DFT results

Formula; System; Theory; Se 4p AO contribution to the excess-electron MO (optimized anion) [%]; O 2p AO contribution to the excess-electron MO (optimized anion) [%]; RMS radius of the excess-electron orbital in the relaxed anion [Å]
gaseous Se(OMe); name: methoxoselenium; ωB97M-V//ωB97X-D3(BJ); 85; 12; 1.6